Calculated properties

WO₂Cl₂* dissociation into WO₂Cl* and Cl* on the Si-terminated (112) surface of tetragonal WSi₂ with 12.1 preadsorbed O atoms per nm², periodic surface cell of 1.24 square nanometres; rev-vdW-DF2 (remark: this method missed its lab check on clean surfaces' barriers; the saddle has no imaginary mode on a rigid slab; the surface itself rearranges; the layer rearranges into a higher form than its reference, and a lower one may exist; may include a further rebuilding of the surface); transition-state energy referenced to the vapor-phase reactant: 0.04 eV; TS energy shift, covered minus clean surface, gas-referenced: 2.23 eV
the reaction Rh(C2H4)2(acac)* → Rh(C2H4)(acac)* + C2H4* on Rh(211) precovered with 5.6 CH3 per nm², 1.78 nm² cell, acac: acetylacetonate; RPBE//rev-vdW-DF2 (remark: DFT didn't follow the whole path); transition-state energy referenced to the vapor-phase reactant: 3.29 eV
reaction N2H4* → 2 NH2* on Ru(0001) precovered with 1.3 chd per nm², 1.59 nm² cell, chd: 1,3-cyclohexadiene; optB88-vdW//rev-vdW-DF2 (remark: the same calculation in rev-vdW-DF2 missed its lab check on clean surfaces' barriers; the search may have missed a lower arrangement of the layer; any barrier to entering the layer is left out); transition-state energy referenced to the vapor-phase reactant: -1.11 eV
the reaction Ir(CH2CHCH2)(CO)3* → Ir(CH2CHCH2)(CO)2* + CO* on Ir(211) precovered with 7.7 O per nm², 1.82 nm² cell; RPBE//rev-vdW-DF2; transition-state energy referenced to the vapor-phase reactant: 1.01 eV
reaction RuCl₂(CO)₃* → RuCl₂(CO)₂* + CO* on Ru/Si-terminated CsCl-type RuSi(110) precovered with 14.4 Si per nm², periodic surface cell of 0.97 square nanometres; optB88-vdW//rev-vdW-DF2 (remark: the same calculation in rev-vdW-DF2 missed its lab check on clean surfaces' barriers; the barrier may be too high, as the path starts above the reactants' lowest state; only an estimate, as no saddle converged); transition-state energy referenced to the vapor-phase reactant: -1.56 eV; TS energy shift, covered minus clean surface, gas-referenced: 1.09 eV
Si₂H₆* → 2 SiH₃* over Si-precovered, Si-terminated NiSi₂(111) at an extra Si density of 15.6 nm⁻², periodic surface cell of 1.15 square nanometres; RPBE//rev-vdW-DF2; transition-state energy referenced to the vapor-phase reactant: 1.56 eV; TS energy shift, covered minus clean surface, gas-referenced: 0.29 eV
the reaction Al(CH3)2Cl* → Al(CH3)Cl* + CH3* on Al/Ni-terminated NiAl(110) precovered with 2.4 dmap per nm², 1.64 nm² cell, dmap: 1-dimethylamino-2-propoxide; r2SCAN+rVV10//rev-vdW-DF2 (remark: the same calculation in rev-vdW-DF2 missed its lab check on clean surfaces' barriers; the layer has a lower arrangement that the search missed; the barrier may be too high, as the path starts above the reactants' lowest state; the layer rearranges into a higher form than its reference, and a lower one may exist; any barrier to entering the layer is left out); transition-state energy referenced to the vapor-phase reactant: -0.53 eV
the reaction SiH3CH3* → SiH2CH3* + H* on Si-terminated NbSi2(10-12) precovered with 3.9 N(CH3)2 per nm², 1.53 nm² cell; optB88-vdW//rev-vdW-DF2 (remark: the same calculation in rev-vdW-DF2 missed its lab check on clean surfaces' barriers; the layer rearranges into a higher form than its reference, and a lower one may exist; any barrier to entering the layer is left out); transition-state energy referenced to the vapor-phase reactant: 0.07 eV
the reaction SiH3CH3* → SiH2CH3* + H* on Si-terminated tetragonal MoSi2(112) precovered with 8.1 Cl per nm², 1.24 nm² cell; r2SCAN+rVV10//rev-vdW-DF2 (remark: the same calculation in rev-vdW-DF2 missed its lab check on clean surfaces' barriers; the layer has a lower arrangement that the search missed; the surface itself rearranges; the layer rearranges into a higher form than its reference, and a lower one may exist; may include a further rebuilding of the surface); transition-state energy referenced to the vapor-phase reactant: 1.26 eV
reaction Cu(Me-amd)* → Cu(CH3NC(CH3)NCH2)* + H* on Al-terminated θ-CuAl2(001) precovered with 6.2 C2H5 per nm², 1.46 nm² cell, Me-amd: N,N'-dimethylacetamidinate; optB88-vdW//rev-vdW-DF2 (remark: the same calculation in rev-vdW-DF2 missed its lab check on clean surfaces' barriers; the layer has a lower arrangement that the search missed; the surface itself rearranges; the layer rearranges into a higher form than its reference, and a lower one may exist); transition-state energy referenced to the vapor-phase reactant: -1.02 eV; TS energy shift, covered minus clean surface, gas-referenced: 2.83 eV
reaction Mo(CH2CHCH2)Cp(CO)2* → Mo(cyclo[CCHCHCHCH])(CH2CHCH2)(CO)2* + H* on Mo(321); rev-vdW-DF2 (remark: this method missed its lab check); transition-state energy referenced to the vapor-phase reactant: -4.76 eV
Cl loss from TaCl₅* to give TaCl₄* and Cl* on the Al-terminated (110) facet of Al₃Ta already carrying 17.9 Ta adatoms per nm², periodic surface cell of 1.4 square nanometres; rev-vdW-DF2 (remark: this method missed its lab check on clean surfaces' barriers; further bonds break past the saddle); transition-state energy referenced to the vapor-phase reactant: -6.73 eV; TS energy shift, covered minus clean surface, gas-referenced: -4.72 eV
reaction Ti(N(CH3)2)3(Cp)* → Ti(N(CH3)2)3* + (Cp)* on Si-terminated C54-TiSi2(111) precovered with 17.6 Ti per nm², periodic surface cell of 1.82 square nanometres; rev-vdW-DF2 (remark: this method missed its lab check on clean surfaces' barriers; the program warned about an electronic state); transition-state energy referenced to the vapor-phase reactant: -3.56 eV
H loss from SiHCl₃* to give SiCl₃* and H* on the Si-terminated (101̄2) facet of TaSi₂ already carrying 15.7 F adatoms per nm², periodic surface cell of 1.53 square nanometres; optB88-vdW//rev-vdW-DF2 (remark: the same calculation in rev-vdW-DF2 missed its lab check on clean surfaces' barriers; the layer has a lower arrangement that the search missed; the surface itself rearranges; counts from the reactant's rearranged layer; the top may be too high, as its layer is in a higher form than the reactant's; the search may have missed a lower arrangement of the layer; may include a further rebuilding of the surface); transition-state energy referenced to the vapor-phase reactant: 1.43 eV
reaction Ni(dmap)2* → Ni(CH3N(CH3)CHCH(CH3)O)(dmap)* + H* on Ni/Si-terminated NiSi(111) precovered with 3.9 I per nm², 1.54 nm² cell, dmap: 1-dimethylamino-2-propoxide; r2SCAN+rVV10//rev-vdW-DF2 (remark: the same calculation in rev-vdW-DF2 missed its lab check on clean surfaces' barriers; the barrier may be far too high, as the path may not begin at the reactant's lowest pose; the layer rearranges into a higher form than its reference, and a lower one may exist; any barrier to entering the layer is left out); transition-state energy referenced to the vapor-phase reactant: -1.73 eV
reaction Ti(CH3)Cl3* → Ti(CH2)Cl3* + H* on Al-terminated γ-TiAl(110) precovered with 8.8 CH3 per nm², periodic surface cell of 1.37 square nanometres; optB88-vdW//rev-vdW-DF2 (remark: the same calculation in rev-vdW-DF2 missed its lab check on clean surfaces' barriers; the layer has a lower arrangement that the search missed; the surface itself rearranges; the search may have missed a lower arrangement of the layer; may include a further rebuilding of the surface; the layer is metastable; any barrier to entering the layer is left out; only an estimate, as no saddle converged); transition-state energy referenced to the vapor-phase reactant: 0.31 eV
IrCl(CO)₃* → Ir(CO)₃* + Cl* on Ir-precovered Al/Ir-terminated IrAl(110) (15.6 Ir/nm²), periodic surface cell of 1.02 square nanometres; optB88-vdW//rev-vdW-DF2 (remark: the same calculation in rev-vdW-DF2 missed its lab check on clean surfaces' barriers); transition-state energy referenced to the vapor-phase reactant: -3.86 eV
SiCl₃N(C(CH₃)(NCH₃))(CH₃)* → SiCl₂N(C(CH₃)(NCH₃))(CH₃)* + Cl* on the Co/Si-terminated CoSi₂(110) surface; r2SCAN+rVV10//rev-vdW-DF2 (remark: the same calculation in rev-vdW-DF2 missed its lab check; the saddle is mainly another motion than the bond's breaking); transition-state energy referenced to the vapor-phase reactant: -0.57 eV
reaction Co(CH₂CHCH₂)(CO)₃* → Co(CH₂CHCH₂)(CO)₂* + CO* on Co/Si-terminated CoSi(100) precovered with 15.4 H per nm², periodic surface cell of 1.56 square nanometres; r2SCAN+rVV10//rev-vdW-DF2 (remark: the same calculation in rev-vdW-DF2 missed its lab check on clean surfaces' barriers; the slab's lower magnetic state isn't used); transition-state energy referenced to the vapor-phase reactant: -0.49 eV
RuCl₂(CO)₃(ads) → RuCl₂(CO)₂(ads) + CO(ads) on the Al-terminated (100) surface of RuAl at a CH₃ precoverage of 5.6 nm⁻², periodic surface cell of 1.07 square nanometres; rev-vdW-DF2 (remark: this method missed its lab check on clean surfaces' barriers; the layer rearranges into a higher form than its reference, and a lower one may exist; any barrier to entering the layer is left out); transition-state energy referenced to the vapor-phase reactant: -1.69 eV
reaction Al(C₂H₅)₃* → Al(C₂H₅)₂* + C₂H₅* on Al/Sc-terminated Al₃Sc(111) precovered with 5.2 I per nm², periodic surface cell of 1.16 square nanometres; rev-vdW-DF2 (remark: this method missed its lab check on clean surfaces' barriers; the saddle has no imaginary mode on a rigid slab; any barrier to entering the layer is left out); transition-state energy referenced to the vapor-phase reactant: -0.28 eV
Al(CH₃)₂Cl(ad) → Al(CH₃)₂(ad) + Cl(ad) on Al/Co-terminated CoAl(110) precovered with CO at 6.6 × 10¹⁴ cm⁻², periodic surface cell of 0.91 square nanometres; optB88-vdW//rev-vdW-DF2 (remark: the same calculation in rev-vdW-DF2 missed its lab check on clean surfaces' barriers; any barrier to entering the layer is left out); transition-state energy referenced to the vapor-phase reactant: -0.48 eV